Computed values

[DD-RSH-CAM] γ-silicon nitride, -1.5% (111) biaxial strain: theoretical E_gap = 5.47 eV; vs lab value: unstrained Si3N4 (γ, spinel, Fd-3m): band gap 5.05 eV
[PET-OMat-S (machine-learned potential)] PtFe7 (space group Cmmm, no. 65), +2% (010) biaxial strain: strain energy = 9.187 meV atom⁻¹, avg. in-plane stress (+ = tension) = 5.644 GPa